Li8 O6 Zr1 (R-3, rhombohedral) by r2SCAN -> theoretical smallest direct gap 5.78 eV
Ba5 Cu2 Sb2 Te3 (R-3m, rhombohedral) by HSE06 -> theoretical smallest direct gap 1.60 eV
MgAlSe2Br (P3m1) by HSE06 -> theoretical smallest direct gap 2.73 eV
Cs1 Na1 Sn1 Te5 (I4/mcm, tetragonal) by HSE06 -> theoretical smallest direct gap 0.99 eV
CsVF6 (R-3) by HSE06 -> theoretical smallest direct gap 5.22 eV
Cs1 Na1 Te1 (P4/nmm, tetragonal) by HSE06 -> theoretical smallest direct gap 2.89 eV, volumetric mass density 3.86 g/cm³, ΔE vs. competing phases -43 meV atom⁻¹
K3Al3S4I4 (C2) by PBE -> theoretical smallest direct gap 3.50 eV
Na3 O4 V1 (Pmn2_1, orthorhombic) by r2SCAN -> theoretical smallest direct gap 4.55 eV